DFT results

Q: What does HSE06 (partly with r2SCAN force constants) + T-matrix give for O on C's site in 3C-SiC (space group F-43m) (charge +1, 1 unpaired electron) (remark: not checked against measurements; the defect's scattering is probably a little low; a weak resonance can come from the cell's size; leaves out scattering by the defect's spin or reorientation)?
A: The resonance frequency for phonon scattering is 4.9 THz.